Calculated properties

Q: What does rev-vdW-DF2 give for the reaction Zn(C2H5)* + H* → Zn* + C2H6* on Ru(0001) precovered with 11.8 O per nm² (slab area 1.02 × 10⁻¹⁴ cm² per cell) (remark: the barrier may be too low, as DFT didn't follow the whole path; DFT didn't follow the whole path)?
A: The d(Zn–C) at the transition state for the bond being cleaved is 2.14 Å, the forming C-H bond distance at the TS is 1.65 Å, the rigid-slab imaginary frequency at the first-order saddle point, given as a positive number is 1182 1/cm, the Bader charge on the adsorbate in the transition state (net) is 0.54 e and the ZPE correction to E_a,fwd is -0.06 eV.

Task: estimate the rev-vdW-DF2 result for the reaction Zn(C2H5)F* → ZnF* + C2H5* on Ir(111).
Answer: d(Zn–C) at the transition state for the bond being cleaved 2.07 Å, rigid-slab imaginary frequency at the first-order saddle point, given as a positive number 115 1/cm, Bader charge on the adsorbate in the transition state (net) -0.01 e and ZPE correction to E_a,fwd -0.02 eV